Simulation summary

1. C8H10N2O4 (P-1): r2SCAN+rVV10 effective mass of electrons at an angle of 3° to the crystallographic c axis 3.3 m_0, electron effective mass along a direction 4° from [100] 6.3 m_0, electron effective mass at 4° from the normal to the ac plane 22 m_0
2. orthorhombic RbTiCl₅ (No. 44): r2SCAN+rVV10 electron mass parallel to the a-axis 5.4 m_0
3. monoclinic Rb₃KAu₂Bi₂ (No. 6): r2SCAN+rVV10 electron effective mass me* along the b direction 0.25 m_0, effective electron mass at 4° to the a* axis 0.45 m_0, effective mass of electrons at an angle of 4° to the crystallographic c axis 0.51 m_0
4. monoclinic AgCuTiTe₃ (No. 12): r2SCAN+rVV10 electron effective mass me* along the b direction 0.57 m_0, electron mass 8° off the [101] direction 1.4 m_0, effective mass of electrons at an angle of 23° to the crystallographic c axis 3.6 m_0
5. trigonal Cs₃CaMg₂Cl₉ (No. 164): r2SCAN+rVV10 me* (∥ ab) 0.41 m_0, me* along c 0.47 m_0
6. rhombohedral Cu₃AuS₂ (No. 166): r2SCAN me* (∥ ab) 0.29 m_0, me* along c 0.28 m_0
7. monoclinic Rb₂SmYSe₄ (No. 10): r2SCAN+rVV10 electron effective mass me* along the b direction 0.47 m_0, electron mass parallel to the a-axis 0.50 m_0, me* (⊥ ab) 0.71 m_0
8. Ac2CuOsO8 (P-1): r2SCAN effective mass of electrons at an angle of 5° to the crystallographic c axis 0.55 m_0, effective electron mass at 5° to the a* axis 3.9 m_0, electron effective mass at 7° from the normal to the ac plane 19 m_0
9. MgCdSeS (P3m1): r2SCAN+rVV10 me* (∥ ab) 0.19 m_0, me* along c 0.20 m_0
10. CoTiV4O12 (C2): r2SCAN+U electron mass 16° off the [101̄] direction 2.8 m_0, electron effective mass me* along the b direction 3.7 m_0, electron mass 20° off the [101] direction 4.0 m_0
11. orthorhombic Na₈Bi₂Se (No. 71): r2SCAN+rVV10 electron mass parallel to the a-axis 0.076 m_0, electron effective mass me* along the b direction 0.078 m_0, me* along c 0.12 m_0
12. tetragonal K₇O₂ICl₂ (No. 139): r2SCAN+rVV10 me* (∥ ab) 0.49 m_0, me* along c 0.71 m_0
13. CsTbGeS4 (P21): r2SCAN+rVV10 electron effective mass me* along the b direction 0.51 m_0, electron mass parallel to the a-axis 2.3 m_0
14. monoclinic K₂CoPt₂O₆ (No. 12): r2SCAN+U electron mass 20° off the [101̄] direction 1.2 m_0, electron effective mass me* along the b direction 1.4 m_0, electron mass 11° off the [101] direction 6.3 m_0
15. monoclinic SrBi(BF₄)F₆ (No. 14): r2SCAN effective electron mass at 13° to the a* axis 2.0 m_0, effective mass of electrons at an angle of 13° to the crystallographic c axis 2.1 m_0, electron effective mass me* along the b direction 2.2 m_0
16. GaSCl (Pmn21): r2SCAN+rVV10 electron mass parallel to the a-axis 0.26 m_0, me* along c 0.58 m_0, electron effective mass me* along the b direction 0.67 m_0
17. triclinic BaMgCo₂F₈ (No. 2): r2SCAN+U electron mass 16° off the [11̄1] direction 2.5 m_0, electron mass 15° off the [111] direction 3.4 m_0, electron mass 27° off the [101̄] direction 7.0 m_0
18. monoclinic Na₂CePuS₄ (No. 10): r2SCAN effective mass of electrons at an angle of 11° to the crystallographic c axis 13 m_0, electron effective mass me* along the b direction 16 m_0, effective electron mass at 11° to the a* axis 34 m_0
19. monoclinic SmPtF₇ (No. 14): r2SCAN effective mass of electrons at an angle of 12° to the crystallographic c axis 4.4 m_0, effective electron mass at 12° to the a* axis 15 m_0, electron effective mass me* along the b direction 22 m_0
20. rhombohedral Sr₂YBiO₆ (No. 148): r2SCAN me* (∥ ab) 0.65 m_0, me* along c 0.71 m_0
21. monoclinic Li₂CePmSe₄ (No. 10): r2SCAN electron mass 4° off the [101̄] direction 0.56 m_0, electron effective mass me* along the b direction 0.59 m_0, electron mass 7° off the [101] direction 0.61 m_0
22. tetragonal Na₄ZrMo₄O₁₆ (No. 88): r2SCAN me* (∥ ab) 4.6 m_0, me* along c 9.0 m_0
23. tetragonal NaLiCu₂Cl₄ (No. 121): r2SCAN me* (∥ ab) 0.40 m_0, me* along c 0.43 m_0
24. K3NbTe2S2 (Fmm2): r2SCAN+rVV10 electron effective mass me* along the b direction 0.66 m_0, electron mass parallel to the a-axis 1.6 m_0, me* along c 2.3 m_0
25. orthorhombic SrB₂O₄ (No. 66): r2SCAN electron mass parallel to the a-axis 0.50 m_0, electron effective mass me* along the b direction 1.6 m_0, me* along c 2.1 m_0
26. monoclinic Li₄ZnH₆ (No. 9): r2SCAN effective electron mass at 8° to the ab-plane normal 0.95 m_0, electron effective mass me* along the b direction 1.1 m_0, electron effective mass along a direction 8° from [100] 1.8 m_0
27. Tl6WO12 (R-3): r2SCAN me* (∥ ab) 0.18 m_0, me* along c 0.16 m_0
28. tetragonal Rb₂SnBr₆ (No. 87): r2SCAN+rVV10 me* (∥ ab) 0.37 m_0, me* along c 0.36 m_0
29. orthorhombic BaErAgSe₃ (No. 63): r2SCAN+rVV10 electron mass parallel to the a-axis 0.37 m_0, electron effective mass me* along the b direction 0.97 m_0, me* along c 1.0 m_0
30. trigonal Rb₂InRhO₄ (No. 164): r2SCAN me* (∥ ab) 4.9 m_0
31. monoclinic CsKTl₂I₄ (No. 10): r2SCAN+rVV10 effective mass of electrons at an angle of 2° to the crystallographic c axis 0.35 m_0, electron effective mass me* along the b direction 0.37 m_0, effective electron mass at 2° to the a* axis 1.2 m_0
32. monoclinic Rb₃NaAg₂Sb₂ (No. 6): r2SCAN+rVV10 electron effective mass me* along the b direction 0.18 m_0, electron mass 9° off the [101̄] direction 0.60 m_0, electron mass 14° off the [101] direction 0.88 m_0